Calculated properties

Task: estimate the r²SCAN+rVV10 on rescaled rev-vdW-DF2 geometries result for the Si/Ti-terminated (131) surface of C54-type TiSi2 containing one Pd-on-Ti point defect 2.8 Å deep (axes a < b < c) (remark: the same calculation in rev-vdW-DF2 missed its lab check on pure metals).
Answer: substitution energy (Pd taken from solid Pd, Ti returned to solid Ti) 1.63 eV and segregation energy (from the like site 4.6 Å deep, negative if this site is favored) 0.28 eV